Formula & Space group & Case & Theory & Remark & Result \\
\hline
delafossite ScCuO$_{2}$ & R-3m & $\mathrm{Pt_{Sc}}$, 1 in 7 & PBEsol & - & net spin magnetic moment per cell 0.999 μB; largest atomic spin magnetic moment 0.535 μB \\
NbSn$_{4}$S$_{6}$Se$_{4}$ & P3m1 & $\mathrm{Br_{S}}$ (site 2 of 6), 1 in 24 & r²SCAN+D3(BJ) & - & average DOS within approximately ±0.4 eV of the Fermi level 0.236 states/eV per atom \\
In$_{4}$GaP$_{4}$Sb(100) slab & Imm2 & 8.4 Å film & r²SCAN & - & surface energy 0.61 J/m^2 \\
RbCo3O6 & C2/m & - & WC & - & average DOS within approximately ±0.2 eV of the Fermi level 0.694 states/eV per atom; spin polarisation in the vicinity of the Fermi level -82.46 %; largest atomic spin magnetic moment 0.496 μB \\
MnAuZn$_{2}$(100) slab & I-4m2 & 4.0 Å film & r²SCAN & - & average nearest-neighbor distance ⟨d$_{NN}$⟩ 2.669 Å; slab thickness d between the centres of the outermost atoms 2.299 Å; minimum nearest-neighbour distance 2.637 Å \\
PdSe$_{2}$ & - & (11-20)-cut slab, about 8 Å thick & r²SCAN & - & average DOS within approximately ±0.2 eV of the Fermi level 0.440 states/eV per atom \\
Sr$_{2}$Pt$_{4}$Ga$_{3}$Sn & P-4m2 & $\mathrm{V_{Pt}}^{0}$ (site 1 of 3), 30-atom cell, from the pure elements & r²SCAN & - & energy of formation 1.28 eV \\
Co$_{2}$WSi$_{2}$ & I4/mmm & $\mathrm{Ti_{W}}$, 1 in 5 & PBEsol & doubtful: the average over energy may be far from the value at the Fermi level itself, and can even change the other way & average DOS within approximately ±0.4 eV of the Fermi level 0.650 states/eV per atom \\
khatyrkite (Al$_{2}$Cu) & - & $\mathrm{Ni_{Al}}$, 6.25% Ni & HISS & - & average DOS within approximately ±0.4 eV of the Fermi level 0.258 states/eV per atom \\
AgAsO$_{3}$(110) slab & C2/m & 12.2 Å film & r²SCAN & - & ionization energy 6.40 eV \\
TaMoN & P4/nmm & $\mathrm{Cr_{Mo}}$, 1 in 8 & PBEsol & - & average DOS within approximately ±0.4 eV of the Fermi level 0.293 states/eV per atom \\
ScNi$_{2}$Cu$_{4}$(101) slab & I4/mmm & 11.2 Å film & HSE06 & - & computed band gap 0.00 eV \\
Zn$_{6}$S$_{4}$SeTe & Cm & $\mathrm{Te_{Zn}}^{0}$ (site 4 of 6), 36-atom cell & HSE06 & - & mean radial shift ⟨Δr⟩ of the defect's first neighbours (negative if inward) 0.246 Å; greatest distance moved by any host atom 0.356 Å \\
TaMo2 & P4/mmm & - & PBEsol & - & atomic volume 16.0 Å3/atom \\
InGa$_{3}$P$_{3}$As & Pm & $\mathrm{P_{In}}^{0}$, 32-atom cell, from the pure elements & HSE06 & doubtful: it includes the strain energy of another functional's geometry & energy of formation 2.43 eV \\
Y$_{3}$CuAl$_{3}$Si$_{2}$ & P-62m & - & PBEsol & - & bulk modulus 95 GPa \\
Y2NO & R-3m & (11-20) surface, 10.2 Å film & HSE06 & - & electron work function 3.06 eV \\
Mg5Ni & P-62m & - & HSE12 & - & average DOS within approximately ±0.4 eV of the Fermi level 0.305 states/eV per atom \\
Si$_{5}$C & P2/m & $\mathrm{He_{i}}^{0}$, 24-atom cell & r²SCAN & - & average DOS within approximately ±0.4 eV of the Fermi level 0.078 states/eV per atom \\
U2Rh2In & P4/mbm & (100) surface, 11.3 Å film & LDA & - & average DOS within approximately ±0.2 eV of the Fermi level 2.469 states/eV per atom; spin polarisation in the vicinity of the Fermi level 62.03 %; largest atomic spin magnetic moment 1.979 μB \\
CsSc$_{3}$Cu$_{2}$Te$_{6}$ & C2/m & $\mathrm{V_{Sc}}^{0}$ (7-fold site), 36-atom cell & HSE06 & - & computed largest energy gap near the Fermi level 0.798 eV; computed energy gap between occupied and unoccupied states 0.000 eV \\
BaTiPt & P4/nmm & - & r²SCAN & - & atomic volume 26.6 Å3/atom \\
monoclinic LaNbO$_{4}$ & - & $\mathrm{In_{Nb}}$, 1 in 4 & LDA & doubtful: it includes the strain energy of another functional's geometry & substitutional energy 9.65 eV \\
ZrTiSi$_{2}$Te$_{2}$ & P4mm & - & SOGGA & - & average DOS within approximately ±0.4 eV of the Fermi level 0.270 states/eV per atom \\